Calculated properties

We ran DFT-PBEsol on Al5 Hf1 Ni1 (P4/mmm) and found that its density of states within about 0.4 eV of the Fermi level is 0.384 states/eV per atom.
We ran DFT (LDA) on a Sc_Nb center in Ge2 Nb1 Sb2 V1 (P4mm) (1-in-4 replacement) and found that its density of states within about 0.4 eV of the Fermi level is 0.430 states/eV per atom.